Computed values

compound  symmetry  functional  remark  result
trigonal Sc<sub>3</sub>VP<sub>4</sub>  P3m1  PET-OMat-S (machine-learned potential)  -  elastic constant C44 90.40 GPa; Poisson's ratio (Hill average) 0.243; longitudinal speed of sound in a polycrystal 7.144 km/s; transverse speed of sound in a polycrystal 4.162 km/s; elastic Debye temperature 528.9 K
cubic VMo<sub>3</sub>  Fm-3m  DFT (PBEsol)  -  elastic constant C44 90.28 GPa; Poisson's ratio (Hill average) 0.314; longitudinal speed of sound in a polycrystal 6.567 km/s; transverse speed of sound in a polycrystal 3.421 km/s; elastic Debye temperature 465.6 K
hexagonal ordered SrCuSi<sub>0.5</sub>Ge<sub>0.5</sub>  P-6m2  SevenNet-0 (machine-learned potential)  -  elastic constant C44 17.65 GPa; Poisson's ratio (Hill average) 0.351; longitudinal speed of sound in a polycrystal 3.899 km/s; transverse speed of sound in a polycrystal 1.866 km/s; elastic Debye temperature 218.8 K
trigonal WNbMo<sub>4</sub>  P-3m1  HISS  -  elastic constant C44 153.9 GPa; Poisson's ratio (Hill average) 0.305; longitudinal speed of sound in a polycrystal 6.274 km/s; transverse speed of sound in a polycrystal 3.320 km/s; elastic Debye temperature 440.7 K
trigonal ordered Mo<sub>0.5</sub>W<sub>1.5</sub>Ta  P-3m1  EAM (force field)  -  elastic constant C44 109.2 GPa; Poisson's ratio (Hill average) 0.303; longitudinal speed of sound in a polycrystal 4.910 km/s; transverse speed of sound in a polycrystal 2.610 km/s; elastic Debye temperature 341.4 K
rhombohedral Y<sub>2</sub>Rh<sub>3</sub>Al  R-3m  PET-OMat-S (machine-learned potential)  -  elastic constant C44 28.63 GPa; Poisson's ratio (Hill average) 0.320; longitudinal speed of sound in a polycrystal 4.904 km/s; transverse speed of sound in a polycrystal 2.521 km/s; elastic Debye temperature 320.3 K
rhombohedral Ti<sub>3</sub>Al<sub>2</sub>  R-3m  EAM (force field)  -  elastic constant C44 18.74 GPa; Poisson's ratio (Hill average) 0.396; longitudinal speed of sound in a polycrystal 5.487 km/s; transverse speed of sound in a polycrystal 2.280 km/s; elastic Debye temperature 293.3 K
tetragonal YPd<sub>6</sub>Ga  P4/mmm  MACE-MPA-0 (machine-learned potential)  -  elastic constant C44 61.43 GPa; Poisson's ratio (Hill average) 0.345; longitudinal speed of sound in a polycrystal 4.409 km/s; transverse speed of sound in a polycrystal 2.144 km/s; elastic Debye temperature 281.0 K
Cs2CdHgSb2  P-6m2  PET-MAD-S 1.6 (machine-learned potential)  -  elastic constant C44 10.34 GPa; Poisson's ratio (Hill average) 0.221; longitudinal speed of sound in a polycrystal 2.726 km/s; transverse speed of sound in a polycrystal 1.631 km/s; elastic Debye temperature 155.9 K
rhombohedral ordered Sr<sub>0.5</sub>Ca<sub>0.5</sub>S  R-3m  PET-OMat-S (machine-learned potential)  -  elastic constant C44 41.39 GPa; Poisson's ratio (Hill average) 0.225; longitudinal speed of sound in a polycrystal 5.648 km/s; transverse speed of sound in a polycrystal 3.366 km/s; elastic Debye temperature 376.6 K
rhombohedral Rb<sub>2</sub>LuGaBr<sub>6</sub>  R-3  PET-OMAD-S (machine-learned potential)  doubtful: the cell is unstable against strain in DFT  elastic constant C44 8.68 GPa; Poisson's ratio (Hill average) 0.329; longitudinal speed of sound in a polycrystal 2.505 km/s; transverse speed of sound in a polycrystal 1.264 km/s; elastic Debye temperature 130.0 K
trigonal BaPtSO<sub>6</sub>  P312  PET-OMat-S (machine-learned potential)  -  elastic constant C44 33.34 GPa; Poisson's ratio (Hill average) 0.323; longitudinal speed of sound in a polycrystal 5.204 km/s; transverse speed of sound in a polycrystal 2.662 km/s; elastic Debye temperature 368.8 K
tetragonal CaNiAuSi<sub>2</sub>  I-4m2  PET-OMat-S (machine-learned potential)  -  elastic constant C44 49.14 GPa; Poisson's ratio (Hill average) 0.318; longitudinal speed of sound in a polycrystal 4.845 km/s; transverse speed of sound in a polycrystal 2.505 km/s; elastic Debye temperature 323.3 K
tetragonal Hf<sub>2</sub>RhAu  P4/mmm  PET-OMAD-S (machine-learned potential)  doubtful: it relaxed to a cell whose proportions differ from the given one's by over 8%  elastic constant C44 53.40 GPa; Poisson's ratio (Hill average) 0.400; longitudinal speed of sound in a polycrystal 3.570 km/s; transverse speed of sound in a polycrystal 1.455 km/s; elastic Debye temperature 188.0 K
tetragonal ordered Ta<sub>0.625</sub>Nb<sub>0.375</sub>  P4/mmm  PET-OMAD-S (machine-learned potential)  -  elastic constant C44 20.46 GPa; Poisson's ratio (Hill average) 0.438; longitudinal speed of sound in a polycrystal 3.711 km/s; transverse speed of sound in a polycrystal 1.233 km/s; elastic Debye temperature 160.6 K
tetragonal ordered NaMg<sub>0.5</sub>Zn<sub>0.5</sub>As  P-4m2  PET-OMat-S (machine-learned potential)  -  elastic constant C44 8.55 GPa; Poisson's ratio (Hill average) 0.320; longitudinal speed of sound in a polycrystal 4.203 km/s; transverse speed of sound in a polycrystal 2.161 km/s; elastic Debye temperature 255.2 K
HfSiO4  I41/amd  r2SCAN meta-GGA  -  elastic constant C44 119.5 GPa; highest zone-centre vibration of the computed cell 1032 cm⁻¹; Poisson's ratio (Hill average) 0.292; longitudinal speed of sound in a polycrystal 7.560 km/s; transverse speed of sound in a polycrystal 4.099 km/s; elastic Debye temperature 618.2 K
tetragonal NbNi<sub>6</sub>Sn  P4/mmm  PET-OMat-S (machine-learned potential)  -  elastic constant C44 96.20 GPa; Poisson's ratio (Hill average) 0.311; longitudinal speed of sound in a polycrystal 5.578 km/s; transverse speed of sound in a polycrystal 2.923 km/s; elastic Debye temperature 417.4 K
rhombohedral Hg<sub>7</sub>Se<sub>2</sub>Te<sub>5</sub>  R3m  PET-MAD-S 1.6 (machine-learned potential)  -  elastic constant C44 9.01 GPa; Poisson's ratio (Hill average) 0.376; longitudinal speed of sound in a polycrystal 2.658 km/s; transverse speed of sound in a polycrystal 1.185 km/s; elastic Debye temperature 123.0 K
MgAuIn  F-43m  HISS  -  elastic constant C44 22.45 GPa; Poisson's ratio (Hill average) 0.362; longitudinal speed of sound in a polycrystal 3.478 km/s; transverse speed of sound in a polycrystal 1.616 km/s; elastic Debye temperature 192.0 K
tetragonal MoCuAl  P4/nmm  MACE-MPA-0 (machine-learned potential)  -  elastic constant C44 71.52 GPa; Poisson's ratio (Hill average) 0.315; longitudinal speed of sound in a polycrystal 5.871 km/s; transverse speed of sound in a polycrystal 3.049 km/s; elastic Debye temperature 419.6 K
cubic CdPtNiPb  F-43m  DFT-LDA  -  elastic constant C44 34.02 GPa; Poisson's ratio (Hill average) 0.436
trigonal Cd<sub>2</sub>Zn<sub>4</sub>Se<sub>3</sub>Te<sub>3</sub>  P3m1  Stillinger-Weber (force field)  -  elastic constant C44 22.68 GPa; Poisson's ratio (Hill average) 0.311; longitudinal speed of sound in a polycrystal 4.046 km/s; transverse speed of sound in a polycrystal 2.117 km/s; elastic Debye temperature 234.9 K
Ca2GeTe3  P-3m1  PET-OMAD-S (machine-learned potential)  -  elastic constant C44 38.24 GPa; Poisson's ratio (Hill average) 0.226; longitudinal speed of sound in a polycrystal 3.897 km/s; transverse speed of sound in a polycrystal 2.320 km/s; elastic Debye temperature 247.2 K
tetragonal Mg<sub>3</sub>Cd<sub>2</sub>ZnSe<sub>6</sub>  P-4m2  PET-OMat-S (machine-learned potential)  -  elastic constant C44 23.54 GPa; Poisson's ratio (Hill average) 0.334; longitudinal speed of sound in a polycrystal 4.043 km/s; transverse speed of sound in a polycrystal 2.018 km/s; elastic Debye temperature 223.8 K
rhombohedral HgCd<sub>6</sub>SeTe<sub>6</sub>  R3m  DFT (PBEsol)  -  elastic constant C44 12.10 GPa; Poisson's ratio (Hill average) 0.352; longitudinal speed of sound in a polycrystal 3.153 km/s; transverse speed of sound in a polycrystal 1.507 km/s; elastic Debye temperature 156.8 K
hexagonal AlLaSn  P6<sub>3</sub>/mmc  HSE06 hybrid DFT  -  elastic constant C44 54.86 GPa; Poisson's ratio (Hill average) 0.234; longitudinal speed of sound in a polycrystal 4.534 km/s; transverse speed of sound in a polycrystal 2.672 km/s; elastic Debye temperature 295.8 K
rhombohedral Ta<sub>2</sub>VMoC<sub>4</sub>  R3m  SevenNet-l3i5 (machine-learned potential)  -  elastic constant C44 110.1 GPa; Poisson's ratio (Hill average) 0.343; longitudinal speed of sound in a polycrystal 6.451 km/s; transverse speed of sound in a polycrystal 3.155 km/s; elastic Debye temperature 481.0 K
Hg3Zn4Te7  I-4m2  PET-OMAD-S (machine-learned potential)  -  elastic constant C44 24.39 GPa; Poisson's ratio (Hill average) 0.336; longitudinal speed of sound in a polycrystal 3.154 km/s; transverse speed of sound in a polycrystal 1.568 km/s; elastic Debye temperature 167.3 K
tetragonal YCu<sub>3</sub>P  P4mm  PET-OMat-S (machine-learned potential)  -  elastic constant C44 60.95 GPa; Poisson's ratio (Hill average) 0.297; longitudinal speed of sound in a polycrystal 5.157 km/s; transverse speed of sound in a polycrystal 2.773 km/s; elastic Debye temperature 369.9 K
trigonal KLiCdO<sub>2</sub>  P3m1  MACE-MPA-0 (machine-learned potential)  -  elastic constant C44 25.09 GPa; Poisson's ratio (Hill average) 0.279; longitudinal speed of sound in a polycrystal 4.564 km/s; transverse speed of sound in a polycrystal 2.525 km/s; elastic Debye temperature 337.9 K
tetragonal ordered ZnGe<sub>0.5</sub>Si<sub>0.5</sub>P<sub>2</sub>  I-4  PET-OMAD-S+D3(BJ) (machine-learned potential)  -  elastic constant C44 66.50 GPa; Poisson's ratio (Hill average) 0.266; longitudinal speed of sound in a polycrystal 6.337 km/s; transverse speed of sound in a polycrystal 3.578 km/s; elastic Debye temperature 446.7 K